Calculated properties

| formula | symmetry | case | method | remark | formation energy from the elements [eV atom⁻¹] | lab value |
|---|---|---|---|---|---|---|
| rhombohedral GeSb2SeTe3 | R3m | - | DFT-r2SCAN | doubtful: it includes the strain energy of another functional's geometry | -0.1 | - |
| orthorhombic Ge7SnSi2 | Imm2 | - | r2SCAN+rVV10 | doubtful: it includes the strain energy of another functional's geometry | 0.0 | - |
| TaMoSe4 | C2/m | - | PBE+D3(BJ) | - | -0.7 | - |
| orthorhombic PtPdAuIn | Pmm2 | - | DFT-PBE | - | -0.3 | - |
| orthorhombic Sc2Hf5ZrN2 | Amm2 | - | DFT-PBEsol | - | -0.8 | - |
| FeBiSbTe4 | R3m | sheet, 1 layer | optB88-vdW | doubtful: it includes the strain energy of another functional's geometry | 0.1 | - |
| monoclinic BaSnO2 | P21/c | - | DFT-PBEsol | - | -2.1 | - |
| TiSn3S4Te4 | R3m | - | DFT-PBEsol | - | -0.4 | - |
| FeB-type TiSi | - | - | DFT-PBE | - | -0.8 | formation enthalpy -39.2 kcal/mol, or -0.85 eV/atom (orthorhombic) |
| ZnSiO3 | C2/m | - | DFT-r2SCAN | doubtful: it includes the strain energy of another functional's geometry | -2.3 | ZnSiO3 (phase not stated): formation enthalpy -1260 kJ/mol (298 K) |
| CuSnO2 | P4mm | - | SevenNet-0 (machine-learned potential) | doubtful: it includes the strain energy of another functional's geometry | -0.9 | - |
| monoclinic HfVSe4 | C2/m | isolated sheet, 1-layer slab | PET-OMat-S (machine-learned potential) | doubtful: it includes the strain energy of another functional's geometry | -1.0 | - |
| hexagonal AlCu | P-6m2 | - | PET-OMat-S (machine-learned potential) | - | -0.1 | AlCu (η2, C2/m): formation enthalpy -39.9 kJ/mol |
| cubic SnSi7Ge8 | F-43m | - | DFT-PBE | - | 0.1 | - |
| Sc5In3N8 | Cmm2 | - | DFT-PBEsol | - | -1.2 | - |
| hexagonal VN | P63mc | - | PET-OMat-S (machine-learned potential) | - | -0.9 | VN (Fm-3m): formation enthalpy -52 kcal/mol (298 K) |
| orthorhombic HfTa2Si6 | C222 | - | DFT (LDA) | doubtful: it includes the strain energy of another functional's geometry | -0.6 | - |
| triclinic SiGe3As4O2 | P1 | - | DFT-PBE | doubtful: it includes the strain energy of another functional's geometry | -0.4 | - |
| hexagonal WVS4 | P-6m2 | - | PBE+D3(BJ) | - | -1.0 | - |
| Ge4Se3Te | Cmc21 | sheet, 1 layer | DFT (LDA) | doubtful: it includes the strain energy of another functional's geometry | 0.0 | - |
| trigonal CdHgS2 | P3m1 | - | PET-MAD-S 1.6 (machine-learned potential) | - | -0.5 | - |
| Sb4S3Te3 | Cm | sheet, 1 layer | PET-OMat-S+D3(BJ) (machine-learned potential) | - | -0.1 | - |
| orthorhombic Ba2CuO3 | Immm | - | DFT-PBEsol | - | -2.0 | - |
| In2Sb6Se6Te5S | - | isolated sheet | DFT-PBEsol | - | -0.2 | - |
| rhombohedral Co3Ni2Si10 | R-3m | - | DFT-r2SCAN | - | -0.4 | - |
| monoclinic Hf9Ta3In10 | C2/m | - | DFT-PBE | - | -0.1 | - |
| InGa2Al2AsSb4 | C2 | - | DFT-PBEsol | - | -0.1 | - |
| monoclinic ScYO3 | Cm | - | DFT (LDA) | doubtful: it includes the strain energy of another functional's geometry | -3.8 | - |
| monoclinic MgCdZn2O4 | Cm | - | DFT-PBEsol | - | -1.7 | - |
| orthorhombic SnSiO4 | P21212 | - | SevenNet-0 (machine-learned potential) | - | -2.0 | - |
| BiSc3Se2S4 | - | sheet | MACE-MPA-0 (machine-learned potential) | - | -1.4 | - |
| Ge2Sb2Te5 | Cm | - | PET-OMat-S (machine-learned potential) | - | -0.1 | Ge2Sb2Te5 (layered tetradymite-like, P-3m1): formation enthalpy -96.16 kJ/mol (298 K, silver-saturated, extrapolated from 455-505 K, EMF of galvanic cells) |